First-principles data

Cd0.625Sn0.375S (P63mc), random solid solution by HSE06 hybrid DFT (remark: The cell didn't keep the structure that is given, since its atoms moved up to 1.9 Å from their sites and it was strained by 5%, so its values are those of a distorted form) => computed VBM–CBM gap 1.84 eV
intermetallic YZr3Ir2 (Pmc21), (011) face, outermost layer a half-occupied layer of YZrIr, subsurface ZrIr by r2SCAN meta-GGA => work function Φ 3.19 eV
NbAs (I41md), dilute V solute by r2SCAN meta-GGA (remark: it replaces Nb) => enthalpy of solution at saturation 0.48 eV, volume change ΔV -4.6 Å³ per solute atom
Sc4SeS5 (C2/m), Sc_{i} defect, under the most favorable growth conditions for the defect by r²SCAN with HSE06 band edges (remark: further charges may be stable; Its formation energy is below zero at every Fermi level, so either the crystal takes up this defect in bulk, or a competing phase that would limit it isn't listed) => formation energy at the VBM for charge state +3 -5.26 eV, formation energy at the VBM for charge state +2 -4.43 eV, formation energy at the VBM for charge state +1 -3.51 eV, formation energy at the VBM for charge state 0 -2.54 eV